Computed values

Formula & Case & Functional & Remark & Result \\
\hline
Si(nPr)Cl3 adsorbed on α-cristobalite SiO2(101) with 4.9 single silanols per nm² & coverage 0.61 per nm², intact & rev-vdW-DF2//r2SCAN+rVV10 & the same calculation in r2SCAN+rVV10 missed its lab check & E_slab+ads − E_slab − E_ads,free -0.54 eV \\
XeF₂ on Si(100)-(2×1) with each dimer atom capped by a single H & intact molecule, surface coverage 0.85 nm^-2 & r2SCAN+rVV10 & not checked against measurements; at best metastable, as a reacted form is lower in r2SCAN+rVV10 & E_slab+ads − E_slab − E_ads,free -0.24 eV \\
trisilylamine adsorbed on hydroxylated α-Al2O3(0001), with 15.3 bridging OH per nm² & intact molecule, surface coverage 0.73 nm^-2 & RPBE-D3//r2SCAN+rVV10 & not checked against measurements & E_slab+ads − E_slab − E_ads,free -0.66 eV \\
HfCl4 adsorbed on Ru(0001), with a full layer of H in fcc hollows & coverage 0.99 per nm², intact & rev-vdW-DF2 & not checked against measurements & E_slab+ads − E_slab − E_ads,free -0.41 eV \\
NH₃ on the (110) surface of molybdenum precovered with 1.7 C₆H₆ species per nm² & surface cell area 1.75 nm² & RPBE//rev-vdW-DF2 & the same calculation in rev-vdW-DF2 missed its lab check on clean surfaces & chemisorption or physisorption energy (negative if bound) -0.19 eV \\
BCl3 adsorbed on amorphous HfO2 with 6.7 F per nm² & coverage 0.84 per nm², intact & ωB97M-V//r2SCAN+rVV10 & not checked against measurements; one small patch, and a learned potential made the glass; the surface is metastable, as it has a lower form & E_slab+ads − E_slab − E_ads,free -1.62 eV \\
Zr(NEtMe)4 adsorbed on TiN(111), with a full layer of O in the places of the next N, and H on one O in three & intact molecule, surface coverage 0.62 nm^-2 & vdW-DF2 & not checked against measurements; an idealized termination; at best metastable, as a reacted form is lower in r2SCAN+rVV10 & E_slab+ads − E_slab − E_ads,free -1.10 eV \\